Computed values

With transition-state theory on optB88-vdW//r2SCAN+rVV10, we obtain for the reaction Ru(cymene)(chd) → Ru(chd)* + cymene* (Ru(cymene)(chd) = (1,3-cyclohexadiene)(p-cymene)ruthenium) on clean Pt(111) surface (surface cell area 1.07 nm², p = 10 Pa) (remark: r2SCAN+rVV10 missed its lab check on sticking probabilities; crowded by its periodic images; from a constrained structure, not a true saddle; its electronic state is in doubt; the adsorbed molecule has a nearly broken bond; the product can fall back, so it assumes a further step that takes 1 s; with estimated vibrations) a lg(r$_{net}$ / s⁻¹) per site, competing pathways excluded, T = 150 °C of 1.3, a lg(r$_{net}$ / s⁻¹) per site, competing pathways excluded, T = 250 °C of 1.2, a lg(r$_{net}$ / s⁻¹) per site, competing pathways excluded, T = 350 °C of 1.1 and a lg(r$_{net}$ / s⁻¹) per site, competing pathways excluded, T = 450 °C of 1.0. With rev-vdW-DF2//r2SCAN+rVV10, we obtain for tricarbonyl(cycloheptatriene)molybdenum adsorbed on a full inhibitor layer of acetylacetone (enol) (bound by Hacac → C5H7O2* + ½ H2; 3.4 per nm²) on bare TiN(100) slab (surface cell area 1.78 nm²) (remark: not checked against measurements; its electronic state is in doubt) a non-dissociative adsorption energy (negative if bound) of -0.52 eV. With transition-state theory on HSE06-D3(BJ)//r2SCAN+rVV10, we obtain for the reaction Ru(tmm)(CO)3 → Ru(tmm)(CO)2* + CO (Ru(tmm)(CO)3 = tricarbonyl(trimethylenemethane)ruthenium) on clean amorphous Al$_{2}$O$_{3}$ (surface cell area 1.11 nm², p = 10 Pa) (remark: r2SCAN+rVV10 missed its lab check on sticking probabilities; one patch of a glass that a learned potential made) a log10 of the backward rate constant (s⁻¹) at 250 °C of 12.7 and a decadic logarithm of the reaction probability per incident molecule at 250 °C of -3.1. Calculations on the reaction C12H28NSi* + H2O → SiMe2(nOct)(NMe2) + OH* at a full inhibitor layer of (dimethylamino)dimethyl(octyl)silane (bound by SiMe2(nOct)(NMe2) → SiC12H28N* + ½ H2; 1.3 per nm²) on clean Cu(111) surface (surface cell area 1.48 nm², p = 10 Pa) with transition-state theory on optB88-vdW//r2SCAN+rVV10 (remark: r2SCAN+rVV10 missed its lab check on layers' densities and losses; crowded by its periodic images) yield a lg(r$_{net}$ / s⁻¹) per site, competing pathways excluded, T = 150 °C of -5.5, a lg(r$_{net}$ / s⁻¹) per site, competing pathways excluded, T = 250 °C of -4.2, a lg(r$_{net}$ / s⁻¹) per site, competing pathways excluded, T = 350 °C of -3.3 and a lg(r$_{net}$ / s⁻¹) per site, competing pathways excluded, T = 450 °C of -2.6. With HSE06-D3(BJ)//r2SCAN+rVV10, we obtain for the reaction [C6H6N]* + Hf(NO3)4 → NO3* + [C6H6N]Hf(NO3)3 at a full inhibitor layer of aniline (bound by aniline + OH* → C6H6N* + H2O; 4.2 per nm²) on OH-terminated amorphous HfO$_{2}$ (6.7 OH nm⁻²) (surface cell area 1.19 nm²) (remark: not checked against measurements; from a constrained structure, not a true saddle; one patch of a glass that a learned potential made; the true top may be higher) a TS energy relative to separated reactants of 1.18 eV. Calculations on the reaction [C4H10O2Si]H* + Ru(EtCp)2 → [C4H10O2Si]Ru(EtCp)* + EtCpH (Ru(EtCp)2 = bis(ethylcyclopentadienyl)ruthenium) at a full inhibitor layer of butyltrihydroxysilane (bound by Si(nBu)(OH)3 + H* → SiC4H11O2* + H2O; 2.8 per nm²) on OH-terminated amorphous SiO$_{2}$ (4.1 OH nm⁻²) (surface cell area 1.45 nm², p = 10 Pa) with transition-state theory on r2SCAN+rVV10 (remark: not checked against measurements; one patch of a glass that a learned potential made; the slab has a lower form; with estimated vibrations) yield a log10(k$_{des}$/s⁻¹) of the gaseous product at 250 °C of 6.4 and a decadic logarithm of the reaction probability per incident molecule at 250 °C of -18.9. Calculations on MoCl5 adsorbed on a full inhibitor layer of (dimethylamino)trimethylsilane (bound by SiMe3(NMe2) + H* → SiC3H9* + C2H7N; 3.3 per nm²), less one molecule per cell, on Si$_{0.5}$Ge$_{0.5}$(100) with OH on the Si end and H on the Ge end of each dimer, placed on alternate sides of the row (surface cell area 1.22 nm²) with transition-state theory on rev-vdW-DF2//r2SCAN+rVV10 (remark: not checked against measurements; an electron may have moved between the precursor and the surface; one random arrangement of the alloy; with estimated vibrations) yield an activation energy for molecular desorption from the Arrhenius equation at 400 °C of 0.86 eV, a log10 k$_{des}$ (k$_{des}$ in s⁻¹) for desorption of the intact molecule at 250 °C of 8.1, a log10 k$_{des}$ (k$_{des}$ in s⁻¹) for desorption of the intact molecule at 400 °C of 10.0 and a log10 k$_{des}$ (k$_{des}$ in s⁻¹) for desorption of the intact molecule at 550 °C of 11.1. Calculations on the reaction C4H7O2* + H2O → nPrCOOH + OH* at a full inhibitor layer of butanoic acid (bound by nPrCOOH + NH2* → C4H7O2* + NH3; 4.3 per nm²) on NH$_{2}$/NH-terminated amorphous Si$_{3}$N$_{4}$ (4.3 NH$_{2}$/nm², 4.3 NH/nm²) (surface cell area 1.16 nm²) with r2SCAN+rVV10 (remark: this method missed its lab check on layers' densities and losses; its edge-sharing tetrahedra may be unusually reactive; one patch of a glass that a learned potential made; the slab has a lower form) yield an adsorbed-product state energy with respect to the isolated reactants of -0.47 eV, an overall reaction energy, separated reactants to separated products of 0.15 eV and a ΔE$_{des}$ (gaseous product) of 0.61 eV. Calculations on the reaction MoOCl3* + H2 → MoHOCl2* + HCl on disordered RuO2 layer on Ru(0001), with 3.8 OH per nm² (a model of ruthenium's native oxide), carrying the product of O-H* + MoOCl4 → O-MoOCl3* + HCl (surface cell area 1.57 nm², p = 10 Pa) with transition-state theory on rev-vdW-DF2//r2SCAN+rVV10 (remark: not checked against measurements; its electronic state is in doubt; one patch of a glass that a learned potential made) yield a lg(r$_{net}$ / s⁻¹) per site, competing pathways excluded, T = 150 °C of -9.3, a lg(r$_{net}$ / s⁻¹) per site, competing pathways excluded, T = 250 °C of -7.1, a lg(r$_{net}$ / s⁻¹) per site, competing pathways excluded, T = 350 °C of -5.6 and a lg(r$_{net}$ / s⁻¹) per site, competing pathways excluded, T = 450 °C of -4.5. With optB88-vdW//r2SCAN+rVV10, we obtain for tetrakis(dimethylamido)hafnium adsorbed on a full inhibitor layer of 1-hexene (bound by BuCHCH2 → C6H11* + ½ H2; 4.4 per nm²) on clean Ru(0001) surface (surface cell area 1.57 nm²) (remark: not checked against measurements) a non-dissociative adsorption energy (negative if bound) of -0.96 eV. Calculations on MoO2Cl2 adsorbed on O-precovered W(110) (θ = 0.5 ML, threefold hollows, 2×1 structure) (surface cell area 1.13 nm²) with r2SCAN+rVV10 (remark: not checked against measurements; a bond of the adsorbed molecule is much longer than in the gas) yield a non-dissociative adsorption energy (negative if bound) of -2.50 eV. Calculations on the initial uptake of tetrakis(dimethylamido)hafnium with no inhibitor on bare NiSi(010), in the setting Pnma, whose b is the shortest axis versus amorphous HfO2 with 6.7 OH per nm² (precursor pressure at the surface 10 Pa) with transition-state theory on optB88-vdW//r2SCAN+rVV10 (no better than guessing on published processes) (remark: r2SCAN+rVV10 missed its lab check on sticking probabilities; first steps on ideal surfaces, not a film's selectivity; one patch of a glass that a learned potential made; the slab has a lower form; this approach missed its lab check on selectivity; uptake on NiSi(010) may be too high) yield a lg of the uptake rate on NiSi(010) relative to that on HfO$_{2}$, at 150 °C of 0.0, a lg of the uptake rate on NiSi(010) relative to that on HfO$_{2}$, at 250 °C of 0.0 and a lg of the uptake rate on NiSi(010) relative to that on HfO$_{2}$, at 350 °C of 0.0. Calculations on the reaction Ru(EtCp)2 → C14H17Ru* + H* (by C-H scission; Ru(EtCp)2 = bis(ethylcyclopentadienyl)ruthenium) at a full inhibitor layer of bis(dimethylamino)dimethylsilane (bound by SiMe2(NMe2)2 + H* → SiC4H12N* + C2H7N; 2.0 per nm²), less one molecule per cell, on a-MoO$_{3}$ surface (4.1 OH nm⁻²) representing the native oxide of molybdenum (surface cell area 1.46 nm², p = 10 Pa) with transition-state theory on HSE06-D3(BJ)//r2SCAN+rVV10 (remark: not checked against measurements; from a constrained structure, not a true saddle; one patch of a glass that a learned potential made; with estimated vibrations) yield a log10 of the backward rate constant (s⁻¹) at 250 °C of 3.2. With optB88-vdW//r2SCAN+rVV10, we obtain for MoCl5 adsorbed on a full inhibitor layer of 3-hexyne (bound by hexyne → C6H9* + ½ H2; 3.2 per nm²), less one molecule per cell, on uncovered cubic TaN(100) in a distorted form (surface cell area 1.54 nm²) (remark: not checked against measurements; its electronic state is in doubt; the ideal slab's distortion is peculiar to this cell) a non-dissociative adsorption energy (negative if bound) of -5.97 eV. Calculations on the reaction C4H10O3P* + H* → BuPO3H2 at a full inhibitor layer of butylphosphonic acid (bound by BuPO3H2 + OH* → PC4H10O3* + H2O; 1.4 per nm²) on W native oxide, modeled as a-WO$_{3}$ with 4.1 OH/nm² (surface cell area 1.46 nm²) with transition-state theory on rev-vdW-DF2//r2SCAN+rVV10 (remark: r2SCAN+rVV10 missed its lab check on layers' densities and losses; one patch of a glass that a learned potential made; the reference surface relaxed to a lower form) yield a lg(r$_{net}$ / s⁻¹) per site, competing pathways excluded, T = 150 °C of -6.3, a lg(r$_{net}$ / s⁻¹) per site, competing pathways excluded, T = 250 °C of -1.0, a lg(r$_{net}$ / s⁻¹) per site, competing pathways excluded, T = 350 °C of 2.5 and a lg(r$_{net}$ / s⁻¹) per site, competing pathways excluded, T = 450 °C of 5.0. With HSE06-D3(BJ)//r2SCAN+rVV10, we obtain for HfCl4 adsorbed on a full inhibitor layer of butylphosphonic acid (bound by BuPO3H2 → PC4H10O3* + H*; 2.8 per nm²), less one molecule per cell, on OH-covered wurtzite CoO(0001) (5.7 bridging OH/nm²) as a model for the native oxide on Co (surface cell area 1.40 nm²) (remark: not checked against measurements; includes a rearrangement of the surface) a non-dissociative adsorption energy (negative if bound) of -3.27 eV. Calculations on the reaction Ru(EtCp)* + H2 → RuH* + EtCpH on AlN(0001), with NH2 on three in four of the top Al atoms and NH3 on the rest, carrying the product of N-H* + Ru(EtCp)(NC4H4) → N-Ru(EtCp)* + pyrrole (surface cell area 1.00 nm²) with HSE06-D3(BJ)//r2SCAN+rVV10 (remark: not checked against measurements; a higher saddle may lie on the way; the polar slab has an unscreened field; the precursor's own reaction is doubtful) yield an energy barrier with respect to the adsorbed state of 1.29 eV and a TS energy relative to separated reactants of 1.20 eV. With transition-state theory on ωB97M-V//r2SCAN+rVV10, we obtain for the reaction MoOCl3* + H2 → MoHOCl2* + HCl on amorphous Ta$_{2}$O$_{5}$ with an OH density of 4.7 per nm², holding the product of O-H* + MoOCl$_{4}$ → O-MoOCl$_{3}$* + HCl (surface cell area 1.27 nm², p = 10 Pa) (remark: not checked against measurements; one patch of a glass that a learned potential made; the precursor's own reaction is doubtful; the slab has a lower form) an E$_{a}$,des of the gaseous product at 250 °C (Arrhenius) of 0.24 eV and a log10(k$_{des}$/s⁻¹) of the gaseous product at 250 °C of 12.5. Calculations on the reaction Si-H* + Ge2H6 → Si-GeH3* + GeH4 on Si(110) surface with each topmost Si atom capped by one hydrogen atom (surface cell area 1.25 nm²) with rev-vdW-DF2//r2SCAN+rVV10 (remark: not checked against measurements) yield a reaction energy (from the separated reactants to the separated products, with the product in its lowest form found) of -0.07 eV. With transition-state theory on optB88-vdW//r2SCAN+rVV10, we obtain for the reaction Hf(NMe2)4 → C8H23HfN4* + H* (by C-H scission; Hf(NMe2)4 = tetrakis(dimethylamido)hafnium) at a full inhibitor layer of aniline (bound by aniline → C6H6N* + H*; 2.7 per nm²) on bare (010) surface plane of NiSi (Pnma indexing, shortest cell edge along b) (surface cell area 1.13 nm², p = 10 Pa) (remark: not checked against measurements; the slab has a lower form; with estimated vibrations) a decadic logarithm of the rate coefficient in s⁻¹ for reaction out of the adsorbed state at 250 °C of -7.2. Calculations on the reaction C2H5O* + H2O → EtOH + OH* at a full inhibitor layer of ethanol (bound by EtOH → C2H5O* + ½ H2; 5.4 per nm²) on clean Co(0001) surface (surface cell area 1.47 nm², p = 10 Pa) with transition-state theory on rev-vdW-DF2//r2SCAN+rVV10 (remark: r2SCAN+rVV10 missed its lab check on layers' densities and losses; includes a rearrangement of the surface; the loss may only thin the layer; the top comes before the co-reactant splits) yield a lg(r$_{net}$ / s⁻¹) per site, competing pathways excluded, T = 150 °C of -2.8, a lg(r$_{net}$ / s⁻¹) per site, competing pathways excluded, T = 250 °C of -2.2, a lg(r$_{net}$ / s⁻¹) per site, competing pathways excluded, T = 350 °C of -1.7 and a lg(r$_{net}$ / s⁻¹) per site, competing pathways excluded, T = 450 °C of -1.4. Calculations on the reaction MoOCl3* + H2 → MoHCl3(OH)* on Cu$_{2}$O(100) surface with 5.6 bridging OH per nm² (a model of copper's native oxide), on which O-H* + MoOCl$_{4}$ has given O-MoOCl$_{3}$* + HCl, carrying that product (surface cell area 1.43 nm², p = 10 Pa) with transition-state theory on optB88-vdW//r2SCAN+rVV10 (remark: not checked against measurements; the precursor's own reaction is doubtful; with estimated vibrations) yield a decadic logarithm of the rate coefficient in s⁻¹ for reaction out of the adsorbed state at 250 °C of -5.7.